Computed values

zinc-blende indium(III) antimonide, (1 1 0) surface, 9.1 Å thick film by r²SCAN → surface energy 0.43 J/m²
ordered Ge0.5Si2.5N4 (space group R-3m), C_{N} defect (next to 4 Si), 1/16 substitution by GGA-PBEsol → substitution energy 3.96 eV
WSSe (space group P-6m2), neutral S interstitial, 24-atom cell, from the pure elements by LDA (remark: doubtful: it includes the strain energy of another functional's geometry) → defect formation energy 2.16 eV
In2Ga2Se3Te (space group P3m1), Ge substituting for Ga (site 1 of 2), under -3% of biaxial strain in the (0001) plane (on the ordered crystal's own axes), 25% Ge by r²SCAN → calculated gap between filled and empty levels 0.000 eV
ordered In0.5Ga0.5Se (space group P3m1), 2D form, 1 layer thick by rev-vdW-DF2 → calculated band gap 1.48 eV
BiIr2NbS8 (space group Pmn2_1), 2D form, 2L by r²SCAN+D3(BJ) → cleavage energy 0.39 J/m²
platinum digermanide (space group Pnnm), (1 0 0) surface, 14.6 Å thick film by GGA-PBE → surface energy 1.38 J/m²
TiNbCN (space group R3m), (11-20) surface, 6.2 Å thick film by GGA-PBE → surface energy 2.81 J/m²